Simulation summary

InGaAl2N4 [Cm], -1.2% strain applied along the [010] axis by SevenNet-l3i5 (machine-learned potential) => cell volume per atom 12 A^3/atom
Cr6Cu2CN [Fm-3m], +3.6% (111) biaxial strain by GGA-PBEsol => cell volume per atom 11 A^3/atom